Simulation summary

Compound, Case, Method, Remark, Result
bare RuAl(110), "surface Ru atom (bonded to 6 Al and 4 Ru, and to F of the adsorbate; level with the adsorbate-free surface's top heavy atom) beside intact adsorbed WF6, coverage 1.00 per nm²", r2SCAN ΔSCF on r2SCAN+rVV10 geometries, "its lab check passed, but had no case like this; partly dissociated, with a bond stretched by over 18%; its calibration, in a metal, may not carry over; at best metastable, as a reacted form is lower", "core-level Ru 3d5/2 binding energy (from the Fermi level, calibrated to one measured line) 278.63 eV"
"Ru(0001), with a full layer of H in fcc hollows", surface Ru atom (bonded to 12 Ru; 2.1 Å below the surface's top heavy atom; one of 16 alike), RPBE ΔSCF on r2SCAN+rVV10 geometries, -, "core-level Ru 3d5/2 binding energy (from the Fermi level, calibrated to one measured line) 280.10 eV; core-level Ru 3d5/2 binding-energy shift (relative to the substrate's own line) 0.10 eV"